AlN(0001) with a mixed 3:1 NH₂:NH₃ termination, one group on every top Al atom, reaction MoO2Br2 → MoO2Br2* (in which the surface's N-H bond parts), 1.00 nm² cell, gas at 10 Pa by transition-state theory on optB88-vdW//r²SCAN+rVV10 (remark: r2SCAN+rVV10 missed its lab check on sticking probabilities; includes a surface proton's move; the polar slab has an unscreened field; with estimated vibrations) => log10 of the first-order rate constant for reaction of the adsorbed species, in s⁻¹, at 250 °C 7.8
gaseous CF2CFCF2⁻, singlet, anion of: pentafluoroallyl radical by ωB97X-D3(BJ) => ZPVE 0.741 eV, smallest harmonic wavenumber 58 cm-1, max. harmonic vib. freq. 1805 cm-1